Q: What does r2SCAN meta-GGA give for Sr4Rh (space group Fdd2, no. 43)?
A: The enthalpy of formation is -0.17 eV per atom.

Task: estimate the r²SCAN+U result for NaLi2CrF6 (space group R3, no. 146).
Answer: enthalpy of formation -3.12 eV per atom

Q: What does r2SCAN meta-GGA give for Rb3EuF6 (space group R-3m)?
A: The enthalpy of formation is -3.31 eV per atom.

Task: estimate the r2SCAN meta-GGA result for Y2Pt6Si (space group R-3m, no. 166).
Answer: enthalpy of formation -1.18 eV per atom

Task: estimate the r2SCAN meta-GGA result for Sc5Co2Pd (space group I4/mcm, no. 140).
Answer: enthalpy of formation -0.34 eV per atom

Q: What does r²SCAN+rVV10 give for K2CeUTe4 (space group P2/m, no. 10)?
A: The enthalpy of formation is -1.45 eV per atom.

Task: estimate the r²SCAN+rVV10 result for Rb2PoCl6 (space group Fm-3m, no. 225).
Answer: enthalpy of formation -1.64 eV per atom

Q: What does r2SCAN meta-GGA give for SrCaB2O5 (space group Pbca)?
A: The enthalpy of formation is -3.05 eV per atom.